DFT results

CaF2 (space group Fm-3m), O on F's site next to Y on Ca's site, charge 0, C3v symmetry by PBEsol at r2SCAN's lattice => O–Y bond length at the defect 2.099 Å